First-principles data

We ran r2SCAN+rVV10 on the reaction Si-O + NH3 → Si-NH2 + H-O of one molecule with one Si-O bond in amorphous SiO2 of low density (at one 1.61 Å bond picked as typical, with the attacked Si bonded to 4 O, and the leaving O to 2 Si at an angle of 146° to the bond) (remark: the glass is a bond-switching model) and found that its theoretical gap of the cell at Γ (before the molecule comes) is 6.31 eV, its theoretical gap of the cell at Γ (at the transition state) is 5.26 eV and its theoretical gap of the cell at Γ (in the product) is 4.97 eV. When the reaction Zn-O + H2O → Zn-OH + H-O of one molecule with one Zn-O bond in ZnSnO$_3$ (amorphous) (for a single typical 1.99 Å bond, target Zn 4-fold coordinated by O, leaving O 4-fold by Zn at 90°, 109° and 113° to the bond) is calculated with PBE0-D3(BJ) on r2SCAN+rVV10 geometries (remark: a learned potential made the glass; the search may have missed a lower form), the theoretical gap of the cell at Γ (in the product) is 2.84 eV.